DFT results

Task: estimate the r2SCAN+rVV10 result for AgTl2Rb3Cl6 (space group #12).
Answer: formation enthalpy -1.61 eV/atom

Q: What does r²SCAN give for Mg7Nd4Ge6 (space group #12)?
A: The atomic volume is 22.9 A^3/atom.

Q: What does r2SCAN+U give for FrCrVF6 (space group Imma)?
A: The Cr 3d electron count per atom (filled states) is 3.9, the chromium 3d band centre (filled states only, Fermi level at zero) is -5.12 eV, the V 3d electron count per atom (filled states) is 3.3, the vanadium 3d band centre (filled states only, Fermi level at zero) is -1.21 eV, the F 2p electron count per atom (filled states) is 5.7 and the fluorine 2p band centre (filled states only, Fermi level at zero) is -6.84 eV.

Q: What does r²SCAN give for In2LaSr3 (space group #26)?
A: The mean Sr Bader volume is 24.5 Å³, the mean La Bader volume is 33.3 Å³ and the mean In Bader volume is 58.6 Å³.

Task: estimate the r²SCAN result for ZnAg2SrF6 (space group #14).
Answer: shortest Zn–F distance 2.00 Å, shortest Sr–F distance 2.38 Å and shortest Ag–F distance 2.40 Å

Q: What does r2SCAN+rVV10 give for VFrS3 (space group #2)?
A: The mean Fr Bader volume is 41.3 Å³, the mean V Bader volume is 9.6 Å³ and the mean S Bader volume is 29.4 Å³.

Task: estimate the GW (G0W0 from r2SCAN) result for Ge3SeS2 (space group #11).
Answer: calculated E_g 1.01 eV

Task: estimate the r²SCAN result for HfVInC (space group P63mc).
Answer: reflectance at 450 nm 45 %, reflectance at 550 nm 53 %, reflectance at 633 nm 52 % and reflectance at 650 nm 52 %

Q: What does r2SCAN+rVV10 give for C5H3AgBrNO3S (space group #15)?
A: The formation enthalpy is -0.30 eV/atom.

Task: estimate the r²SCAN result for PtNb14Ta (space group #65).
Answer: unscreened plasma frequency 5.59 eV, RMS Fermi velocity 4.55 ×10⁵ m/s, figure of merit ρ_0λ 7.71 ×10⁻¹⁶ Ω m², minimum plasma frequency 4.85 eV, max. plasma freq. 6.64 eV and resistivity scaling figure of merit ρλ for the best axis 5.57 ×10⁻¹⁶ Ω m²

Task: estimate the r2SCAN+rVV10 result for C21H15BrO (space group Cc).
Answer: main component V_zz of the EFG tensor at O -17.5 ×10²¹ V/m², quadrupole asymmetry parameter for oxygen 0.17, unsigned quadrupole coupling constant (QCC) of O 10.8 MHz, highest O NQR frequency 3.22 MHz, main component V_zz of the EFG tensor at Br 72.6 ×10²¹ V/m² and quadrupole asymmetry parameter for bromine 0.12

Q: What does r²SCAN give for RuMn5V4 (space group #123) (remark: metallic, and in good metals electrons carry most of the heat)?
A: The Pugh ratio (K/G) is 1.45, the speed of sound (longitudinal) is 5.42 km s⁻¹, the speed of sound (transverse waves) is 3.25 km s⁻¹, the average acoustic velocity is 3.60 km s⁻¹, the Debye temp. is 451 K and the minimum lattice thermal conductivity is 1.2 W/(m K).